Relaxed structures from a DFT study of the aqueous equilibrium [VO(C2H5NO2)(OH)2(H2O)2]⁺ + C2H5NO2 ⇌ [VO2(C2H5NO2)2(H2O)]⁺ + 2 H2O; ligand, in any protonation state: glycinate

They can include metastable forms and fragments. Learned potentials proposed many of the starting structures.

A dissolved species (4 C, 12 H, 2 N, 7 O and 1 V atoms, charge +1, singlet), relaxed in B3LYP-D4 in a continuum of water:
26
pbc="F F F"
V 0.721 -0.923 0.622
N -4.253 -0.275 2.909
C -2.932 -0.949 2.934
C -2 -0.371 1.885
O -0.829 -0.889 1.895
O -2.397 0.526 1.124
H -4.171 0.734 3.103
H -4.713 -0.369 1.992
H -2.494 -0.827 3.934
H -3.082 -2.021 2.745
N 3.32 1.143 -3.784
C 3.348 0.229 -2.617
C 2.104 0.39 -1.761
O 1.215 1.189 -2.094
O 2.1 -0.351 -0.717
H 4.163 1.023 -4.363
H 2.502 0.971 -4.385
H 4.243 0.448 -2.019
H 3.415 -0.805 -2.982
O 0.257 -2.246 -0.171
O 0.013 0.967 0.217
O 1.802 -1.306 1.755
H 0.241 1.24 -0.713
H -4.883 -0.678 3.616
H 3.28 2.131 -3.495
H -0.97 1.018 0.371

A dissolved species (4 C, 10 H, 2 N, 6 O and 1 V atoms, charge +1, singlet), relaxed in B3LYP-D4 in a continuum of water:
23
pbc="F F F"
V 1.554 -1.183 1.542
N -2.774 1.988 1.144
C -1.575 1.592 1.921
C -0.699 0.645 1.127
O -1.005 0.284 -0.006
O 0.376 0.291 1.767
H -3.368 2.626 1.692
H -2.522 2.473 0.27
H -1.901 1.104 2.85
H -1.006 2.495 2.181
N 0.829 0.037 -2.161
C 1.237 -1.354 -2.471
C 1.869 -2.06 -1.283
O 2.063 -1.293 -0.234
O 2.173 -3.236 -1.345
H 1.638 0.625 -1.921
H 0.163 0.078 -1.356
H 1.954 -1.341 -3.303
H 0.349 -1.919 -2.784
O 2.827 -0.954 2.498
O 0.797 -2.535 1.964
H -3.349 1.173 0.885
H 0.369 0.465 -2.975

A dissolved species (4 C, 14 H, 2 N, 8 O and 1 V atoms, charge +1, singlet), relaxed in B3LYP-D4 in a continuum of water:
29
pbc="F F F"
V -0.284 -0.624 -2.542
N 0.565 2.177 1.077
C -0.914 2.11 0.954
C -1.324 1.421 -0.344
O -0.393 1.138 -1.153
O -2.536 1.158 -0.508
H 0.844 2.576 1.982
H 0.98 2.759 0.337
H -1.321 3.13 0.992
H -1.306 1.542 1.807
N 0.643 -1.899 2.779
C -0.097 -2.187 1.526
C 0.456 -1.381 0.363
O 1.409 -0.598 0.55
O -0.138 -1.589 -0.743
H 0.267 -2.452 3.561
H 0.579 -0.905 3.04
H -1.155 -1.934 1.678
H -0.019 -3.26 1.308
O -2.057 -0.682 -2.405
O 1.791 -0.274 -2.053
O -0.018 0.658 -3.794
O 0.007 -1.903 -3.424
H 0.986 1.231 0.991
H 1.644 -2.125 2.69
H 1.876 -0.232 -1.064
H -2.411 0.014 -1.78
H 2.095 0.582 -2.397
H -0.168 1.546 -3.426

A dissolved species (4 C, 12 H, 2 N, 7 O and 1 V atoms, charge +1, singlet), relaxed in B3LYP-D4 in a continuum of water:
26
pbc="F F F"
V 0.656 1.839 -1.355
N -1.518 -1.845 -0.381
C -2.612 -0.886 -0.687
C -2.055 0.362 -1.357
O -0.909 0.724 -0.904
O -2.697 0.951 -2.235
H -1.826 -2.555 0.295
H -1.214 -2.345 -1.228
H -3.358 -1.378 -1.32
H -3.081 -0.585 0.261
N 2.107 -1.134 3.004
C 2.021 0.21 2.382
C 1.391 0.135 0.998
O 1.28 1.286 0.441
O 1.049 -0.955 0.528
H 2.536 -1.078 3.938
H 1.178 -1.565 3.112
H 1.419 0.859 3.032
H 3.033 0.628 2.309
O 1.898 1.312 -2.235
O 0.792 3.418 -1.079
O -0.501 2.182 -3.107
H -0.669 -1.373 0.005
H 2.677 -1.78 2.438
H -0.162 1.706 -3.882
H -1.434 1.865 -2.971

A dissolved species with 12 outer waters (4 C, 36 H, 2 N, 19 O and 1 V atoms, charge +1, singlet), relaxed in B3LYP-D4 in a continuum of water:
62
pbc="F F F"
V -0.462 1.754 -1.991
N -2.958 -1.919 -0.635
C -3.847 -0.802 -1.02
C -3.096 0.394 -1.583
O -1.817 0.377 -1.447
O -3.745 1.296 -2.128
H -3.522 -2.734 -0.366
H -2.362 -2.209 -1.448
H -4.559 -1.157 -1.776
H -4.415 -0.473 -0.138
N 1.082 -1.022 2.344
C 1.121 0.331 1.753
C 0.712 0.285 0.29
O 0.189 1.378 -0.153
O 0.901 -0.739 -0.369
H 1.404 -1 3.348
H 0.1 -1.373 2.305
H 0.456 0.986 2.324
H 2.144 0.731 1.816
O 0.952 1.507 -2.759
O -0.701 3.316 -1.739
O -1.551 1.71 -3.73
H -2.365 -1.683 0.193
H 1.678 -1.676 1.825
H -1.461 0.82 -4.225
H -2.499 1.788 -3.484
O 3.743 -2.857 5.58
H 3.641 -3.637 5.012
H 4.666 -2.583 5.453
O 3.373 1.555 -1.278
H 2.539 1.584 -1.793
H 3.448 0.63 -0.998
O -0.851 2.979 3.411
H -0.182 3.282 2.745
H -0.343 2.481 4.069
O 1.511 -0.56 -4.585
H 1.48 -1.304 -3.943
H 1.43 0.227 -4.005
O -1.698 -1.311 1.848
H -2.259 -1.744 2.509
H -1.935 -0.345 1.891
O 0.743 3.726 1.319
H 0.43 2.994 0.75
H 1.721 3.599 1.305
O 3.442 3.172 0.98
H 3.409 2.583 0.187
H 3.794 2.613 1.689
O -1.237 -0.551 -4.951
H -0.249 -0.591 -4.96
H -1.49 -1.262 -4.318
O 1.049 -2.398 -2.542
H 1.585 -3.161 -2.277
H 1.042 -1.79 -1.769
O -1.617 -2.559 -3.026
H -1.88 -3.425 -3.373
H -0.642 -2.625 -2.858
O -2.275 1.33 1.696
H -1.78 1.474 0.873
H -1.798 1.886 2.36
O 1.967 -0.84 4.967
H 2.592 -1.568 5.204
H 1.255 -0.891 5.623

A dissolved species with 12 outer waters (4 C, 36 H, 2 N, 19 O and 1 V atoms, charge +1, singlet), relaxed in B3LYP-D4 in a continuum of water:
62
pbc="F F F"
V 0.912 1.649 -1.55
N -1.661 -1.773 -0.315
C -2.575 -0.882 -1.055
C -1.952 0.462 -1.403
O -0.702 0.572 -1.154
O -2.684 1.328 -1.9
H -2.126 -2.692 -0.146
H -0.793 -1.96 -0.859
H -2.875 -1.374 -1.992
H -3.479 -0.714 -0.453
N 1.032 -0.556 3.321
C 1.405 0.688 2.613
C 1.251 0.502 1.111
O 1.058 1.583 0.451
O 1.342 -0.631 0.622
H 1.396 -0.558 4.298
H -0.001 -0.68 3.269
H 0.779 1.511 2.977
H 2.458 0.92 2.826
O 2.343 0.955 -1.864
O 1.043 3.252 -1.604
O 0.238 1.508 -3.456
H -1.429 -1.365 0.613
H 1.454 -1.371 2.856
H -0.168 0.634 -3.738
H -0.299 2.275 -3.817
O 0.403 -2.466 -2.169
H 0.364 -3.409 -2.386
H 1.369 -2.256 -2.063
O -1.024 3.649 -4.334
H -1.638 3.489 -5.066
H -1.593 3.901 -3.565
O 3.491 -2.265 0.987
H 3.199 -3.179 1.124
H 2.66 -1.737 0.932
O 2.797 -0.681 5.502
H 3.457 -0.954 4.82
H 2.723 -1.438 6.102
O -2.217 2.033 1.68
H -2.686 2.471 2.405
H -1.733 2.759 1.211
O -2.443 3.998 -2.021
H -2.552 3.014 -1.959
H -3.34 4.361 -2.067
O 4.498 -1.241 3.403
H 5.332 -1.699 3.585
H 4.159 -1.644 2.568
O 3.022 -1.757 -1.921
H 2.849 -0.79 -1.885
H 3.325 -1.987 -1.022
O -1.044 4.144 0.361
H -1.604 4.203 -0.448
H -0.17 3.917 -0.001
O -0.681 -0.876 -4.13
H -0.313 -1.479 -3.435
H -1.643 -0.946 -4.039
O -1.576 -0.54 2.294
H -1.776 0.408 2.08
H -2.369 -0.871 2.743
O -2.975 -4.274 0.023
H -3.793 -4.205 0.54
H -2.445 -4.935 0.495

A dissolved species with 12 outer waters (4 C, 38 H, 2 N, 20 O and 1 V atoms, charge +1, singlet), relaxed in B3LYP-D4 in a continuum of water:
65
pbc="F F F"
V -1.718 -0.389 -2.415
N 0.1 1.666 1.313
C -1.327 2.054 1.305
C -1.988 1.683 -0.014
O -1.261 1.112 -0.87
O -3.209 1.948 -0.163
H 0.514 1.788 2.265
H 0.633 2.221 0.61
H -1.412 3.135 1.48
H -1.845 1.531 2.121
N -0.512 -3.116 2.325
C -1.576 -2.692 1.394
C -1.058 -1.732 0.337
O 0.046 -1.162 0.512
O -1.806 -1.574 -0.672
H -0.88 -3.825 2.997
H -0.123 -2.328 2.878
H -2.379 -2.195 1.958
H -1.999 -3.58 0.906
O -3.438 0.032 -2.124
O 0.355 -0.717 -2.031
O -1.201 0.831 -3.6
O -1.879 -1.657 -3.355
H 0.194 0.67 1.055
H 0.285 -3.545 1.796
H 0.453 -0.738 -1.041
H -3.539 0.787 -1.489
H 0.964 0.003 -2.355
H -1.022 1.755 -3.268
O -1.584 -5.07 4.083
H -0.963 -5.79 4.275
H -1.829 -4.722 4.955
O 2.518 -1.412 1.652
H 2.972 -0.605 1.316
H 1.635 -1.369 1.224
O 1.665 -4.069 0.736
H 2.261 -3.336 0.979
H 1.404 -3.872 -0.195
O 1.284 2.828 -4.761
H 0.484 3.145 -4.287
H 0.944 2.344 -5.529
O 1.198 3.123 -0.869
H 1.855 3.826 -0.753
H 1.624 2.46 -1.465
O 0.994 1.648 3.988
H 1.035 0.662 4.053
H 1.895 1.95 4.178
O 1.025 -1.111 3.903
H 1.375 -1.555 4.69
H 1.718 -1.221 3.202
O 2.05 1.245 -2.692
H 2.974 0.965 -2.775
H 1.84 1.753 -3.521
O -0.717 3.418 -2.929
H -1.624 3.7 -2.656
H -0.159 3.436 -2.121
O -3.32 3.89 -2.198
H -3.548 4.744 -1.8
H -3.401 3.239 -1.468
O 0.88 -3.523 -1.883
H 0.759 -2.57 -2.072
H 1.5 -3.838 -2.557
O 3.543 0.946 0.577
H 3.268 1.695 1.129
H 3.073 1.083 -0.261

A dissolved species with 12 outer waters (4 C, 38 H, 2 N, 20 O and 1 V atoms, charge +1, singlet), relaxed in B3LYP-D4 in a continuum of water:
65
pbc="F F F"
V -2.063 0.523 -1.205
N 0.593 2.161 2.113
C -0.731 2.77 2.389
C -1.71 2.444 1.268
O -1.209 1.863 0.263
O -2.915 2.746 1.408
H 1.245 2.332 2.887
H 1.017 2.549 1.23
H -0.61 3.859 2.479
H -1.117 2.381 3.341
N -0.987 -2.649 3.259
C -1.94 -1.719 2.62
C -1.309 -0.993 1.442
O -0.08 -0.731 1.468
O -2.112 -0.676 0.517
H -1.399 -3.071 4.125
H -0.114 -2.172 3.517
H -2.256 -0.962 3.353
H -2.82 -2.285 2.295
O -3.659 1.147 -0.684
O -0.038 -0.095 -1.092
O -1.549 1.702 -2.42
O -2.483 -0.709 -2.138
H 0.501 1.138 1.987
H -0.753 -3.415 2.579
H 0.183 -0.229 -0.133
H -3.577 1.827 0.037
H 0.646 0.528 -1.481
H -1.198 2.59 -2.111
O 1.889 1.308 -2.217
H 1.525 1.399 -3.134
H 2.546 0.573 -2.282
O -1.458 -3.491 -1.311
H -0.551 -3.263 -1.606
H -1.942 -2.65 -1.393
O 0.752 1.259 -4.697
H 0.264 0.405 -4.601
H 1.387 1.105 -5.413
O 3.429 -0.951 -2.533
H 2.702 -1.585 -2.324
H 4.114 -1.128 -1.872
O -2.208 -3.736 5.557
H -2.133 -4.702 5.615
H -1.84 -3.413 6.396
O 1.792 -2.771 0.873
H 1.277 -2.011 1.215
H 2.664 -2.719 1.292
O 1.605 3.222 -0.269
H 1.825 2.537 -0.943
H 2.398 3.803 -0.192
O -0.444 -4.42 1.158
H -0.929 -4.096 0.364
H 0.455 -4.047 1.041
O -0.6 -1.138 -4.323
H 0.042 -1.773 -3.969
H -1.254 -1.03 -3.605
O 3.758 4.922 0.036
H 4.551 4.488 0.389
H 4.054 5.323 -0.797
O 1.175 -2.475 -1.827
H 0.691 -1.63 -1.683
H 1.495 -2.694 -0.922
O -0.575 4.09 -1.695
H 0.233 3.878 -1.163
H -0.247 4.556 -2.479
